formula; symmetry; theory; result
Mn3N; P-6m2, hexagonal; GGA-PBEsol; "single-crystal elastic constant C13 177.6 GPa; single-crystal elastic constant C33 746.0 GPa; single-crystal elastic constant C44 193.1 GPa; Poisson's ratio (Hill) 0.240; polycrystalline longitudinal elastic wave velocity v_l 8.694 km s⁻¹; S-wave velocity of the polycrystalline material 5.084 km s⁻¹"
W2VO6; P42/mnm; HSE; "single-crystal elastic constant C13 181.2 GPa; single-crystal elastic constant C33 451.0 GPa; single-crystal elastic constant C44 128.3 GPa; maximum local spin moment 1.631 μB; Poisson's ratio (Hill) 0.294; polycrystalline longitudinal elastic wave velocity v_l 7.235 km s⁻¹"
Cr2InC; R3m; GGA-PBEsol; "single-crystal elastic constant C13 104.7 GPa; single-crystal elastic constant C33 323.7 GPa; single-crystal elastic constant C44 97.01 GPa; Poisson's ratio (Hill) 0.255; polycrystalline longitudinal elastic wave velocity v_l 6.379 km s⁻¹; S-wave velocity of the polycrystalline material 3.660 km s⁻¹"
B6P3AsSb2; P3m1, trigonal; r²SCAN; "single-crystal elastic constant C13 38.66 GPa; single-crystal elastic constant C33 348.0 GPa; single-crystal elastic constant C44 113.7 GPa; Poisson's ratio (Hill) 0.147; Vickers hardness (empirical model) 18.93 GPa; polycrystalline longitudinal elastic wave velocity v_l 8.060 km s⁻¹"